DFT results

* HfAl intermetallic (space group Cmcm), carbon displaced off-center from the aluminum lattice site: r²SCAN (remark: not checked against measurements) formation energy above that of the most favorable C site, at the Hf-rich extreme where the formation energy of a native defect falls to zero 1.76 eV, formation energy above that of the most favorable C site, at the Al-rich extreme where the formation energy of a native defect falls to zero 3.09 eV, formation energy relative to the most stable C site, at the midpoint of the chemical potential range 2.42 eV
* zinc blende GaN with Ca on 12.5% of the cation sites and Hf on 12.5% of the cation sites, stress-free, one quasi-random Ga36Ca6Hf6N48 cell: r2SCAN+rVV10 (remark: not checked against measurements) total energy difference with respect to the wurtzite phase 36.7 meV per formula unit
* low-density a-InGaZnO4 model with ρ = 4.75 g·cm⁻³, Zn atom (bonded to 4 O; 3.83 Å from the defect) at an O vacancy holding one H (charge +1; as H on metal; the missing O was bonded to 2 In and 1 Ga; nearest metals Ga at 1.7 Å, In at 2.0 Å, In at 2.4 Å, Ga at 3.3 Å and Zn at 3.8 Å): LAK on r2SCAN geometries (remark: such values missed their lab check; a learned potential made the glass) ⁶⁷Zn quadrupole coupling C_Q (eQV_zz/h) -27.6 MHz
* HfSiO4 (space group I41/amd), B interstitial (B_i): r2SCAN with HSE06 band edges (remark: a lower state may be missing) highest thermodynamically stable charge state 3 e, lowest stable charge state -3 e
* (001) SnF4 surface, ligand transfer F* + Si(CH3)4 → CH3* + SiF(CH3)3, which hands CH3 to a top Sn atom (originally bonded to 6 F), cell area 1.65 nm²: r2SCAN+rVV10 zero-point energy correction to the pre-reaction adsorption energy 0 eV, zero-point correction to ΔEr, non-interacting reactants to non-interacting products 0.01 eV
* monoclinic ZrO2 (space group P21/c), Si on Zr's site, net spin 1 μB at charge -1 and 0 μB at charge -2: DD-r2SCAN E(-/2-) - E_VBM 5.46 eV, E_CBM - E(-/2-) 0.55 eV
* bare TiN(100), Si atom (bonded to 3 H and Si, and to N of the surface) of intact adsorbed Si2H6, coverage 0.86 per nm²: r2SCAN ΔSCF on r2SCAN+rVV10 geometries (remark: not checked against measurements) chemical shift of the silicon 2p3/2 binding energy relative to Si with 3 H and one Si as neighbours in Si2H6 vapour after adding the work function of the surface without adsorbate -2.45 eV, Si 2p3/2 BE shift due to initial-state effects (reference: Si attached to 3 H and one other Si in an isolated Si2H6 molecule, after addition of the work function of the surface without adsorbate) 0.27 eV, core-hole screening contribution to the Si 2p3/2 XPS shift from Si coordinated to 3 H and Si in Si2H6 vapor with the pre-adsorption surface work function added -2.72 eV
* Si3Ge (P-4m2) with Al on 1.04% of the Si sites (3.8×10²⁰ cm⁻³), ordered alloy, periodic array of neutral dopants, site beside 2 Si and 2 Ge, at the undoped r2SCAN lattice, site symmetry mm2, no spin-orbit coupling: r²SCAN (remark: not checked against measurements; another form is close in energy, and other methods may prefer it) rigid-band EV − EF of the undoped host at the same hole density 0.187 eV, DOS at the Fermi level in the rigid-band approximation (undoped host, same hole density) 3.4e+21 per eV per cm³
* YNiSn intermetallic (space group Pnma), r²SCAN meta-GGA geometry, axes labelled c, a, b from longest to shortest: r2SCAN + spin-orbit coupling ballistic conductance per unit area across the (111) plane 0.470 ×10¹⁵ S/m²
* gaseous HBr, name: hydrogen bromide: PBE0-D3(BJ)//ωB97X-D3(BJ) (remark: not checked against measurements; the ion is at best metastable) adiabatic electron affinity (anion is a weakly bound complex of fragments) -0.12 eV, vertical detachment energy of the anion (weakly bound fragments) 2.44 eV
* dangling bond of O3≡Si• type near the SiO2/Si0.75Ge0.25(001) interface (Si0.75Ge0.25 strained to Si), 3.6 Å into the amorphous SiO2 from interface 2, total charge 0, reaction: Si-H + HF → Si-F + H2: RPBE + transition-state theory with a kT/h prefactor (remark: one path at one site in one model; the products have a lower arrangement; not checked against measurements) log10 kr (s⁻¹, ZPE-corrected, T = 125 °C) -18.2, log10 kr (s⁻¹, ZPE-corrected, T = 400 °C) -5.3
* W-site-doped 2H-WSe2 (P63/mmc) with an atomic ratio Nb/(W + Nb) of 4.17% (6.7×10²⁰ cm⁻³), layered bulk crystal, periodic neutral dopants, pristine r2SCAN+rVV10 cell, no SOC: r2SCAN on r2SCAN+rVV10 geometries (remark: the same calculation in HSE06 missed its lab check) calculated doping-induced band gap change between the host-like band edges -0.036 eV
* HfO2 (hafnium oxide) (space group P21/c), monoclinic baddeleyite phase, a < b < c, β = 100°, strained along the (100) normal, all other strain components zero: r²SCAN (remark: past the first instability in r2SCAN) effective elastic modulus of the slowest sound wave at tensile strain ε = 12% -57.9 GPa
* an isolated pair of neutral C and Cr atoms, lowest electronic state found, head-on collision, by centre-of-mass energy: scalar-relativistic CCSD(T) (remark: not checked against measurements) closest-approach distance at 1000 eV 0.3306 angstrom, closest-approach distance at 3000 eV 0.2033 angstrom
* amorphous indium zinc oxide with an atomic In:Zn ratio of 1:5, O atom (bonded to 4 Zn; 3.15 Å from the defect) at interstitial H (charge +1; as a hydroxyl; nearest metals Zn at 2.4 Å, Zn at 2.4 Å, Zn at 2.4 Å, Zn at 2.5 Å and Zn at 2.5 Å): HSE06 on r2SCAN geometries (remark: such values missed their lab check; a learned potential made the glass) C_Q(¹⁷O) 2.61 MHz
* aqueous cleavage of the Si-N bond of SiCl(OH)2-NHSiH3 (a cluster model of nitride with leftover Cl) by HF, 3 additional explicit water molecules, 1 M etchant, associative mechanism: PBE0-D3(BJ)/SMD//B3LYP-D4 (remark: this method missed its lab check; ωB97M-V's Si-N barriers are far below those from measured etch rates) overall free-energy barrier ΔG‡ (25 °C, largest climb from the reactants or any earlier minimum) 44.7 kJ mol⁻¹, log10 of the pseudo-first-order Eyring rate constant per bond in s⁻¹ at 25 °C and 1 mol/L etchant 5.0
* gaseous AsCl: PBE0-D3(BJ) As-Cl bond distance, center to ligand 2.145 angstrom, IAO atomic charge at the As centre 0.23 e, Bader charge of the central As atom 0.47 e
* reaction CH3C(N)NC(CH2)CHO* + O* → CH3C(N)NC(CH2)CO* + OH* on the Cu(111) surface: r2SCAN+rVV10//rev-vdW-DF2 (remark: not checked against measurements) ΔE_rxn (species adsorbed separately) -0.03 eV
* cyclo[C(CCH)CCCHCH](ads) → CHCC(C)CHCHC(ads) on Ir(211): rev-vdW-DF2 dTS(C–C) of the breaking bond 1.90 angstrom, imaginary frequency of the transition state (magnitude, rigid slab) 374 cm⁻¹, net charge on the adsorbate at the saddle point (Bader partitioning) -0.76 e, ZPE correction to the forward barrier -0.04 eV
* diffusion of subsurface Cl toward the Al-terminated RuAl(100) surface, 1.4 Cl atoms/nm², from the lowest-energy site at a depth of 2.15–4.3 Å to the lowest-energy site within 2.15 Å below the surface: RPBE on rescaled rev-vdW-DF2 geometries (remark: not checked against measurements; the saddle leads to a state with a displaced host atom) overall energy barrier without zero-point correction 0.70 eV
* Al lattice-matched in-plane to an Pd(111) substrate, film thickness of 3 monolayers: r2SCAN+rVV10 (remark: the slab's magnetism may be an artefact) vacuum level relative to the Fermi level 3.89 eV, nearest-neighbour distance between first-layer atoms and substrate Pd atoms 2.51 angstrom, magnitude of the topmost atomic layer's Hirshfeld magnetic moment per atom (spin only) 0.01 μ_B
* breakdown of CCHCHCC already adsorbed on Al/Ni-terminated NiAl(110) into CHCC* and CHC*: rev-vdW-DF2 (remark: this method missed its lab check) ETS − EIS, with the adsorbed reactant as initial state 1.55 eV
* tetragonal (P4mm) BaTiO3(001) sandwiched between short-circuited Ir(001) electrodes, 16 cation planes thick, ending in TiO2 below and BaO above, fcc Ir strained to fit the film, abrupt single-domain model, polarized toward the top interface: PBEsol on r2SCAN+rVV10 geometries (remark: the same calculation in HSE06 missed its lab check) conduction-band offset from the electrode Fermi level (P away from the interface) 0.30 eV, conduction-band offset from the electrode Fermi level (P toward the interface) 0.76 eV, Φp (P pointing away from the interface) 1.53 eV, EF − EV at the interface that the polarisation points towards 1.07 eV
* hydroxylated α-cristobalite SiO2(101) (single silanols, 4.9 OH/nm²), C atom (in C13H17Hf; bonded to 3 C and Hf; one of 2 alike) of the adsorbed product of the step O-H* + Hf(MeCp)2Me(OMe) → O-Hf(MeCp)2Me* + MeOH, surface coverage 0.61 nm⁻²: r2SCAN ΔSCF on r2SCAN+rVV10 geometries (remark: its lab check passed, but had no case like this; the product may have lower forms) C 1s core-level binding energy (CLBE, from the surface's pre-adsorption vacuum level, aligned to one measured peak) 290.24 eV